DFT results

With rMS-RPBEl, we obtain for KBrF$_6$ (R-3m, rhombohedral) a formation enthalpy of -1.34 eV atom⁻¹. Calculations on Nb2SSe3 (P3m1) with DFT (LDA) yield a formation enthalpy of -1.00 eV atom⁻¹. Calculations on Pd$_2$P (Fm-3m, cubic) with OFR2 yield a formation enthalpy of -0.41 eV atom⁻¹. With hybrid DFT (HSE06), we obtain for PtRh4Ti5 (P4/mmm) a formation enthalpy of -0.87 eV atom⁻¹. With DFT-PBEsol, we obtain for YVB$_4$ (P6/mmm, hexagonal) a formation enthalpy of -0.74 eV atom⁻¹. Calculations on MgGa$_2$Ge$_2$ (I4/mmm, tetragonal) with DFT (r2SCAN) yield a formation enthalpy of 0.18 eV atom⁻¹. Calculations on Ge$_3$SeTe$_2$ (C2/c, monoclinic) with MS2 (remark: doubtful: it includes the strain energy of another functional's geometry) yield a formation enthalpy of -0.10 eV atom⁻¹. Calculations on LaNiZnGe (R3m, rhombohedral) with OFR2 yield a formation enthalpy of -0.51 eV atom⁻¹.